Q: What does DFT-PBEsol give for ordered Ga0.75Al0.25N (space group #121) ((001) biaxial strain, ε = +1.2%)?
A: The E(ε) − E(0) is 2.418 meV per atom and the mean in-plane stress (negative in compression) is 3.007 GPa.

Q: What does DFT-r2SCAN give for LiNbO2 (space group P63/mmc) (+1% biaxial strain in the (10-10) plane)?
A: The E(ε) − E(0) is 2.129 meV per atom and the mean in-plane stress (negative in compression) is 3.508 GPa.

Q: What does PET-MAD-S 1.6+D3(BJ) (machine-learned potential) give for H2ILa (space group #166) (shear strain of +1.5% between the [11-20] and [1-100] directions)?
A: The E(ε) − E(0) is 0.508 meV per atom and the shear stress σ_s is 0.535 GPa.

Task: estimate the PET-OMAD-S+D3(BJ) (machine-learned potential) result for K4Cu4SeS3 (space group Imm2) (-1.2% biaxial strain in the (010) plane).
Answer: E(ε) − E(0) 3.095 meV per atom and mean in-plane stress (negative in compression) -2.079 GPa

Q: What does DFT-r2SCAN give for Sr2AlNbO6 (space group Fm-3m) (+4.5% uniaxial strain along [111], other dimensions held)?
A: The E(ε) − E(0) is 24.54 meV per atom and the uniaxial stress (+ tensile, − compressive) is 14.22 GPa.

Task: estimate the DFT-PBEsol result for Al2N4ScY (space group #12) ((001) biaxial strain, ε = +4.5%).
Answer: E(ε) − E(0) 38.25 meV per atom and mean in-plane stress (negative in compression) 11.91 GPa

Q: What does PBEsol+D3 give for S2Sb2Te (space group #166) ((0001) biaxial strain, ε = +1.5%)?
A: The E(ε) − E(0) is 3.082 meV per atom and the mean in-plane stress (negative in compression) is 1.285 GPa.

Task: estimate the EDIP (force field) result for SiC (space group P42/mnm) (+1.6% biaxial strain in the (001) plane).
Answer: E(ε) − E(0) 6.698 meV per atom and mean in-plane stress (negative in compression) 5.959 GPa

Q: What does GFN1-xTB (tight binding) give for AlB4N5 (space group #44) ((001) biaxial strain, ε = +1%)?
A: The E(ε) − E(0) is 2.465 meV per atom and the mean in-plane stress (negative in compression) is 5.654 GPa.

Task: estimate the PET-OMat-S (machine-learned potential) result for β-BaF6Zr (biaxially strained by +3% in the (001) plane, cell otherwise fixed).
Answer: E(ε) − E(0) 13.64 meV per atom and mean in-plane stress (negative in compression) 4.322 GPa

Task: estimate the MACE-MPA-0 (machine-learned potential) result for Cd2HfO6Sn (space group #146) ((0001) biaxial strain, ε = -3%).
Answer: E(ε) − E(0) 22.70 meV per atom and mean in-plane stress (negative in compression) -9.391 GPa

Q: What does MACE-MPA-0 (machine-learned potential) give for FeCo2PdN (space group P4/mmm) (+3.38% shear strain between [110] and [001])?
A: The E(ε) − E(0) is 3.694 meV per atom and the shear stress σ_s is 3.201 GPa.

Task: estimate the TM result for MgPb2SSe2 (space group #44) (under uniaxial strain of +1.5% in the [100] direction, other dimensions fixed).
Answer: E(ε) − E(0) 1.656 meV per atom and uniaxial stress (+ tensile, − compressive) 1.436 GPa

Q: What does PET-OMat-S (machine-learned potential) give for Al2Ga4N4PSb (space group #8) ((100) biaxial strain, ε = +3%)?
A: The E(ε) − E(0) is 20.82 meV per atom and the mean in-plane stress (negative in compression) is 6.945 GPa.

Q: What does DFT-r2SCAN give for Ag3AuSe2 (space group R32) (+2% uniaxial strain along [11-20])?
A: The E(ε) − E(0) is 0.644 meV per atom and the uniaxial stress (+ tensile, − compressive) is 0.483 GPa.

Q: What does DFT-r2SCAN give for delafossite AlCuO2 (space group #166) ((10-10) biaxial strain, ε = +1.5%)?
A: The E(ε) − E(0) is 6.486 meV per atom and the mean in-plane stress (negative in compression) is 7.096 GPa.

Task: estimate the PBEsol+D3 result for ordered Mg0.25Hg0.25Zn0.25Cd0.25Te (space group #8) ((010) biaxial strain, ε = -2%).
Answer: E(ε) − E(0) 3.959 meV per atom and mean in-plane stress (negative in compression) -0.943 GPa

Task: estimate the PET-OMAD-S (machine-learned potential) result for CrB-type NbB (space group Cmcm) (+1.5% shear strain between [001] and [010]).
Answer: E(ε) − E(0) 1.255 meV per atom and shear stress σ_s 2.353 GPa

Task: estimate the MACE-MPA-0+D3(BJ) (machine-learned potential) result for Al2Ca2Se5 (space group #164) ((0001) biaxial strain, ε = +1%).
Answer: E(ε) − E(0) 1.363 meV per atom and mean in-plane stress (negative in compression) 0.833 GPa

Q: What does MACE-MPA-0 (machine-learned potential) give for BiCdInMg (space group #47) (-1.6% [001] uniaxial strain) (remark: doubtful: it relaxed to a cell whose proportions differ from the given one's by over 8%)?
A: The E(ε) − E(0) is 0.406 meV per atom and the uniaxial stress (+ tensile, − compressive) is -0.296 GPa.

Q: What does PET-MAD-S 1.6 (machine-learned potential) give for C3Si2Zr (space group #44) ((100) biaxial strain, ε = -1.2%)?
A: The E(ε) − E(0) is 4.308 meV per atom and the mean in-plane stress (negative in compression) is -4.958 GPa.

Task: estimate the r²SCAN-L result for ordered In0.25Al0.75P0.5As0.5 (space group #160) (biaxially strained by +2% in the (0001) plane, cell otherwise fixed).
Answer: E(ε) − E(0) 9.496 meV per atom and mean in-plane stress (negative in compression) 3.385 GPa

Task: estimate the MEAM (force field) result for CoMn3Ni4 (space group #123) (+0.8% [110] uniaxial strain) (remark: not the ground state).
Answer: E(ε) − E(0) 0.304 meV per atom and uniaxial stress (+ tensile, − compressive) 1.051 GPa

Q: What does DFT (LDA) give for GeSi2 (space group #74) ((001) biaxial strain, ε = -3%)?
A: The E(ε) − E(0) is 20.02 meV per atom and the mean in-plane stress (negative in compression) is -5.387 GPa.

Q: What does PET-OMat-S+D3(BJ) (machine-learned potential) give for ordered Cd0.75Zn0.25Te (space group #38) (+3% [100] uniaxial strain)?
A: The E(ε) − E(0) is 3.346 meV per atom and the uniaxial stress (+ tensile, − compressive) is 1.097 GPa.

Task: estimate the DFT-r2SCAN result for rhombohedral AlLaO3 (shear strain of +1.5% between the [1-100] and [11-20] directions).
Answer: E(ε) − E(0) 0.747 meV per atom and shear stress σ_s 1.657 GPa

Q: What does PET-MAD-S 1.6 (machine-learned potential) give for A15 Nb3Rh (biaxially strained by +1.5% in the (001) plane, cell otherwise fixed)?
A: The E(ε) − E(0) is 10.54 meV per atom and the mean in-plane stress (negative in compression) is 6.359 GPa.

Q: What does HSE03 give for CGe4Sn3 (space group #156) (under uniaxial strain of +2% in the [0001] direction, other dimensions fixed)?
A: The E(ε) − E(0) is 4.505 meV per atom and the uniaxial stress (+ tensile, − compressive) is 2.934 GPa.

Q: What does PET-OMAD-S (machine-learned potential) give for ordered Sn0.5Ge1.5C (space group #156) ((0001) biaxial strain, ε = +0.8%)?
A: The E(ε) − E(0) is 1.396 meV per atom and the mean in-plane stress (negative in compression) is 1.656 GPa.

Q: What does vdW-DF2 give for AsBaISr (space group #160) (biaxially strained by +1.6% in the (11-20) plane, cell otherwise fixed)?
A: The E(ε) − E(0) is 3.538 meV per atom and the mean in-plane stress (negative in compression) is 0.857 GPa.

Q: What does SevenNet-0 (machine-learned potential) give for F6GeSr (space group #225) ((111) biaxial strain, ε = -1.2%)?
A: The E(ε) − E(0) is 0.658 meV per atom and the mean in-plane stress (negative in compression) is -0.459 GPa.

Q: What does r²SCAN+rVV10 give for Mg2BrI3 (space group Pm) (-3% uniaxial strain along [010])?
A: The E(ε) − E(0) is 4.930 meV per atom and the uniaxial stress (+ tensile, − compressive) is -1.629 GPa.